Formula	Space group	System	Functional	Result
Magnéli phase Ti5O9	-	As-on-O substitution (site 8 of 9), 1 in 18	vdW-DF2	density of states within about 0.4 eV of the Fermi level 0.516 states/eV per atom; spin polarisation near the Fermi level 6.88 %; net spin moment of the cell 0.869 μB; largest spin moment on one atom 0.295 μB
Co6PdNi	P3m1	Cu-on-Co substitution (site 5 of 6), 16.7% Cu	r2SCAN+rVV10	density of states within about 0.4 eV of the Fermi level 0.789 states/eV per atom; spin polarisation near the Fermi level -63.77 %; net spin moment of the cell 10.25 μB; largest spin moment on one atom 2.061 μB
Nb3V2C2N3	P3m1	-	BEEF-vdW	density of states within about 0.4 eV of the Fermi level 0.537 states/eV per atom
Zr6CuGa2	P31m	Ge-on-Ga substitution, 1 in 12	DFT-PBEsol	density of states within about 0.4 eV of the Fermi level 1.124 states/eV per atom